Computed values

## first transition state in the aqueous cleavage of the In-O bond of In(OH)2(H2O)-OIn(OH)2(H2O) (a cluster model of In2O3) by NH2OH (by its O), 3 further explicit waters, etchant at 1 mol/L, a path on which the metal first binds the new group; at this point: In-N forms
B3LYP-D4/C-PCM results
In–O distance to the leaving group: 2.157 Å
imaginary-mode frequency ν$_i$ (magnitude): 79 cm^-1
d(In–N) of the forming bond: 3.116 Å
angle θ between the incipient bond and the bond to the leaving group (LG): 68 °

## first transition state of In-O bond breaking in the aqueous etching of In$_2$O$_3$ by H$_2$SO$_4$ (modeled with the In(OH)$_2$(H$_2$O)-OIn(OH)$_2$(H$_2$O) cluster), 3 further explicit waters, etchant at 1 mol/L, its parts already together, a path on which the metal first binds the new group; at this point: In-O forms
B3LYP-D4/C-PCM results
d(In–O) of the forming bond: 2.755 Å

## second transition state for aqueous H$_2$O$_2$ (O-O bond retained) cleaving the In-O bond of the In$_2$O$_3$ model cluster In(OH)$_2$(H$_2$O)-OIn(OH)$_2$(H$_2$O), 3 further explicit waters, etchant at 1 mol/L, a path on which the metal first binds the new group; at this point: In-O breaks
B3LYP-D4/C-PCM results
In–O distance to the leaving group: 2.924 Å
imaginary-mode frequency ν$_i$ (magnitude): 100 cm^-1

## InCl$_2$(H$_2$O)–OIn(OH)$_2$(H$_2$O) in an aqueous environment, before any attack on the bond shown by the dash
B3LYP-D4/C-PCM results
In–O distance to the leaving group: 2.118 Å